| crystal | theory | remark | result |
|---|---|---|---|
| Cu/Ir(2 ML)/Rh(111) (single adatom, pseudomorphic film) | DFT-PBEsol | the added element's arrangement is assumed | shortest interatomic distance to Ir at the equilibrium adsorption site (lowest in energy) 2.49 Å; adatom z coordinate at its ground-state site, with the clean surface's topmost atom at z = 0 1.94 Å; Bader charge at the most stable site 0.27 e; unsigned Hirshfeld spin moment of the adatom in its ground-state adsorption site 0.00 μ_B; E$_{hcp}$ − E$_{fcc}$ 0.027 eV |
| lone Mo adatom on 3% biaxially compressed Ir(111) | r²SCAN+rVV10 | - | d$_{TS}$(ad–Ir), shortest, lowest-barrier hop 2.29 Å; height above the topmost atom of the clean surface at the saddle point of the lowest-barrier hop 1.88 Å; q$_{Bader}$(TS), lowest-barrier hop 0.81 e; absolute Hirshfeld spin moment of the adatom at the saddle point of the easiest hop 0.00 μ_B |